Computed values

ZnSc2S4 thiospinel was studied in r²SCAN, where its electronic permittivity equals 6.79, its lowest optical vibration at Γ equals 101 cm⁻¹, its highest vibration at Γ, with the longitudinal shift equals 400 cm⁻¹ and its mean frequency of the polar vibrations equals 217 cm⁻¹. Mg5FeRh6 (space group #123) was studied in r2SCAN, from the optical spectrum, where its plasma energy of the free electrons equals 5.75 eV. Within r2SCAN+rVV10, CdGaSbTe (space group #160) is found to have a net magnetic moment of 0.00 μB per atom. OsSn (space group #198) (temperature: 300, grain: 50, mass of: Os, mass: 101.1) was studied in Boltzmann equation in r2SCAN, with Os's mass set to 101.1, where its share of the lattice thermal conductivity that is tunnelling between modes at 300 K by the Boltzmann equation in r2SCAN, with one element's mass changed equals 3.73 %, its share of the heat-carrying phonons' scattering that is by four-phonon collisions at 300 K by the Boltzmann equation in r2SCAN, with one element's mass changed equals 4.8 %, its free path beyond which half of the heat is carried at 300 K by the Boltzmann equation in r2SCAN, with one element's mass changed equals 17.2 nm, its lattice thermal conductivity along a at 300 K by the Boltzmann equation in r2SCAN, with one element's mass changed equals 4.43 W/(m K), its lattice thermal conductivity along b at 300 K by the Boltzmann equation in r2SCAN, with one element's mass changed equals 4.43 W/(m K) and its lattice thermal conductivity along c at 300 K by the Boltzmann equation in r2SCAN, with one element's mass changed equals 4.43 W/(m K). Within r²SCAN, a (10-14) slab of Y2Se (space group #166) is found to have a work function of 2.85 eV. CuZn2GaTe4 (space group #121) was studied in HSE, where its net magnetic moment equals 0.00 μB per atom. The (40-1) surface of Y6CN2 (space group C2/m) was studied in r²SCAN, where its surface energy equals 1.16 J/m². A (1 1 0) slab of Ag2Se3 (space group #43) was studied in r2SCAN+rVV10, where its surface energy equals 0.41 J/m². BaW4O12 (space group #191) was studied in r²SCAN, where its net magnetic moment equals 0.00 μB per atom. Mg3Ga3Al (space group Imm2) was studied in r²SCAN, where its volume equals 18.6 Å³ per atom. Within HSE, Cu2ZnSiTeS3 (space group #8) is found to have a calculated least direct gap of 1.93 eV. Within r2SCAN+U, Li4Ni(AsO4)2 (space group #14) (remark: the magnetic order is undecided) is found to have a net magnetic moment of 0.13 μB per atom. Within r2SCAN, from the optical spectrum, TcZnSn4 (space group #140) is found to have a plasma energy of the free electrons of 2.50 eV. Sr2CaMoO6 (space group #14) was studied in r2SCAN+rVV10, where its formation energy equals -2.99 eV per atom. Within r²SCAN, Co2FeGa (space group #225) is found to have a least plasma energy over polarisations of 5.98 eV, a ratio of the second-greatest to the greatest of the three principal plasma energies of 1, a share of sunlight that a flat surface absorbs of 40 %, a transmittance of daylight through a film 10 nm thick of 13 %, a plasmonic quality −ε1/ε2 at 633 nm of 0.00 and a reflectance at 633 nm of 61 %. Within AMSET without the carriers' screening of phonons (r2SCAN's bands fitted to HSE06's, with spin-orbit coupling), defect chalcopyrite HgIn2Te4 (space group I-4) is found to have a mobility with 10¹⁹ electrons per cm³ at 600 K by AMSET of 152 cm²/(V s). A (0 0 1) slab of DyMoO4Br (space group #2) was studied in r²SCAN, where its surface energy equals 0.50 J/m². Within r2SCAN, for the best-conducting or the mean polarisation, ZrTi3N4 (space group Cmmm) is found to have an energy of the lowest plasmon for the best-conducting or the mean polarisation of 2.78 eV. Within HSE, YMoN3 (space group #15) is found to have a calculated least direct gap of 3.20 eV, a calculated band gap with spin-orbit coupling of 3.01 eV, a density of 5.02 g/cm³ and an energy above competing phases of 1 meV/atom. Within r²SCAN, MgZr2 (space group R-3m) is found to have a density of 4.87 g/cm³, an energy above competing phases of 57 meV/atom, a cohesive energy of 4.32 eV/atom and a states at Fermi level of 0.45 per eV per atom. Within Meep, on r2SCAN+U with the gap of VASP's G0W0@r2SCAN, Na2FeF5 (space group #15) (gap: G0W0, wavelength: 193, period: 100, width: 30, height: 150) is found to have a wire-grid extinction ratio at 193 nm of 0.1 dB and a wire-grid transmittance at 193 nm of 96 %. Within r²SCAN, the (210) surface of MgCd4O5 (space group I-4) is found to have an ionization potential of 5.86 eV. Within r2SCAN+D4, a (0001) slab of La4Rh2Br3 (space group #166) is found to have a surface energy of 0.08 J/m². Within r²SCAN, a (1 1 0) slab of PtAg3 (space group #221) is found to have a surface energy of 1.26 J/m². ordered In1.5Ga0.5TiO5 (space group #4) was studied in r2SCAN+U (remark: without LO-TO splitting), where its highest zone-center phonon frequency equals 882 cm⁻¹. La2BiO5 (space group #14) was studied in r²SCAN, where its volume equals 16.1 Å³ per atom. YAu6Si2 (space group #123) was studied in anisotropic Eliashberg theory in r2SCAN, where its superconducting temperature by anisotropic Eliashberg theory in r2SCAN equals 0.8 K. A (0 1 0) slab of Hg2TeO4 (space group #15) was studied in r2SCAN+rVV10, where its ionization potential equals 6.96 eV. Nb3Cl7 (space group #64) (start: r²SCAN) was studied in G0W0@r2SCAN, where its least direct gap by G0W0 from r2SCAN equals 1.85 eV and its excess of the least direct gap over the band gap by G0W0 from r2SCAN equals 0.00 eV. Within r²SCAN, the (310) surface of Tm3Au3Sb4 (space group I-43d) is found to have a surface energy of 0.95 J/m². Ba3Ag2Au3 (space group #63) was studied in linear response in r2SCAN, where its electron-phonon coupling λ in r2SCAN equals 0.32. Sc2SbTe (space group #194) was studied in r2SCAN+rVV10, where its volume equals 25.2 Å³ per atom.